First-principles data

* Cu2MgSr (P63/mmc, no. 194), neutral Cu vacancy defect (Vac_Cu), 32-atom cell, from the pure elements: HSE06 (remark: doubtful: it includes the strain energy of another functional's geometry) defect formation enthalpy ΔHf 0.5 eV
* ZrGeO4 (I41/a), Ni substituting for Ge, 1 in 4: AM05+U net magnetic moment of the simulation cell (spin only) 3.965 μB, maximum local spin moment 2.073 μB
* (100) AgNi2Zr2 surface (P4/mbm, no. 127), 10.5 Å film: r2SCAN (remark: doubtful: the average over energy may be far from the value at the Fermi level itself, and can even change the other way) density of states within about 0.2 eV of the Fermi energy 0.700 states/eV per atom
* BiCu2AgF8 (I422, no. 97): LDA maximum local spin moment 0.000 μB
* Fe10O11 (P-1): LDA (remark: not the ground state) density of states within about 0.4 eV of the Fermi energy 0.725 states/eV per atom, degree of spin polarisation around EF -46.73 %, maximum local spin moment 3.723 μB
* (100) SnAlZn2Ba surface (I4mm, no. 107), 6.9 Å film: PBEsol density of states within about 0.2 eV of the Fermi energy 0.471 states/eV per atom
* (010) Al2In3N3P2 surface (Cm, no. 8), 5.4 Å film: PBEsol EA 4.4 eV
* FeZr3 (P4/mmm, no. 123): PBEsol bulk elastic modulus 113 GPa
* LaRuSbO6 (P312), (11-20) surface, 5.3 Å film: HSE06 total magnetic moment per atom 0.2 μB per atom
* TlRbC2O6 (R-3, no. 148), neutral interstitial Tl (Tl_i), 30-atom cell: HSE06 calculated largest energy gap near the Fermi level 1.139 eV, calculated energy separation between the highest filled and lowest empty states 1.030 eV, net magnetic moment of the simulation cell (spin only) 1 μB, maximum local spin moment 0.265 μB
* Ge2BiSb3Te8 (Cm, no. 8): LDA (remark: doubtful: the gap is so narrow that the bands may be inverted) hole effective mass (harmonic mean over directions) 0.212 m0
* CuCaAs (I41md, no. 109): PBEsol bulk elastic modulus 73 GPa
* SnSc2As (R-3m, no. 166), neutral Sc on the As site (Sc_As), 28-atom cell: r2SCAN+SOC density of states within about 0.4 eV of the Fermi energy 0.662 states/eV per atom
* CdSnAsSb (Cc), (010) surface, 9.0 Å film: HSEsol (remark: doubtful: it includes the strain energy of another functional's geometry) surface energy 0.5 J/m^2
* Mo2Ti, (110) thin film, about 11 Å thick, with Ta for the outermost Ti: r2SCAN vacuum work function 4.6 eV
* 6H-silicon carbide (P63mc, no. 186), Li incorporated on the Si sublattice (Li_Si) (site 1 of 3), 1 in 24: r2SCAN+rVV10 (remark: doubtful: the moment doesn't fit the electron count, so bands are partly filled on this k-mesh) net magnetic moment of the simulation cell (spin only) 1.877 μB, maximum local spin moment 0.365 μB
* (100) Sn5AuSb4 surface (I4/mmm, no. 139), 6.4 Å film: optB88-vdW vacuum work function 4.6 eV
* AlScY2O6 (R-3, no. 148), Pb incorporated on the Sc sublattice (Pb_Sc), 1 in 4: SevenNet-l3i5 (machine-learned potential) ΔE_sub 8.2 eV
* (010) Nb3TaTi2 surface (P-1, no. 2), 5.3 Å film: r2SCAN density of states within about 0.2 eV of the Fermi energy 1.639 states/eV per atom
* (001) V5Se2S2 surface (C2/m, no. 12), 19.3 Å film: PBEsol density of states within about 0.2 eV of the Fermi energy 0.837 states/eV per atom
* Sc3YSb3Te (Amm2, no. 38): SG4 (remark: doubtful: it includes the strain energy of another functional's geometry) enthalpy of formation -1.1 eV/atom
* CoCrV2 (P4/mmm, no. 123), neutral Co on the Cr site (Co_Cr), 32-atom cell: r2SCAN+rVV10 (remark: doubtful) density of states within about 0.4 eV of the Fermi energy 0.747 states/eV per atom, degree of spin polarisation around EF 60.70 %, net magnetic moment of the simulation cell (spin only) 11.37 μB, maximum local spin moment 1.391 μB
* RhYMg (Pnma, no. 62): r2SCAN lattice parameter a 7.057 Å, b-axis lattice constant 4.093 Å, c-axis length 8.537 Å, mass per unit volume 5.821 g cm⁻³, average nearest-neighbor distance 2.782 Å, minimum atomic pair distance r_min 2.719 Å
* Heusler HfNi2Al (Fm-3m), Ga substituting for Hf, 1 in 8: r2SCAN ΔE_sub 1.0 eV
* CrTi2NbN4 (P2/m): PBEsol+DMFT largest persistent d-electron local moment in the paramagnet 1.784 μB, largest unscreened (instantaneous) d-shell local moment 2.386 μB
* TiCu2Sb (P4/mmm): r2SCAN density of states within about 0.4 eV of the Fermi energy 0.454 states/eV per atom
* cubic zinc telluride, Zr incorporated on the Zn sublattice (Zr_Zn), 1 in 16: r2SCAN+D3(BJ)-ATM ΔE_sub 1.1 eV
* Cr (Im-3m), neutral O interstitial, 32-atom cell: r2SCAN density of states within about 0.4 eV of the Fermi energy 0.715 states/eV per atom
* (11-20) V3HfC4 surface (R-3m, no. 166), 7.5 Å film: r2SCAN average nearest-neighbor distance 2.022 Å, slab thickness d between the centres of the outermost atoms 6.273 Å, minimum atomic pair distance r_min 1.919 Å
* (11-20) ZnSnSbBi surface (R3m, no. 160), 9.1 Å film: PBEsol surface energy 0.4 J/m^2
* (100) Al2MgGeN4 surface (I-42m, no. 121), 9.0 Å film: PBEsol surface energy 3.6 J/m^2
* (11-20) La3P2S surface (P-3m1, no. 164), 8.4 Å film: HSE06 vacuum work function 2.7 eV